compound, symmetry, case, method, interatomic distance of the most elongated Si-C neighbor pair at 0% strain in compression [angstrom], interatomic distance of the most elongated Si-C neighbor pair at 0.8% strain in compression [angstrom], interatomic distance of the most elongated Si-C neighbor pair at 2% strain in compression [angstrom], interatomic distance of the most elongated Si-C neighbor pair at 4% strain in compression [angstrom], interatomic distance of the most elongated Si-C neighbor pair at 6% strain in compression [angstrom], interatomic distance of the most elongated Si-C neighbor pair at 8% strain in compression [angstrom]
SiC, F-43m, [111] compression with full transverse and shear relaxation, r2SCAN, 1.886, 1.884, 1.881, 1.876, 1.872, 1.868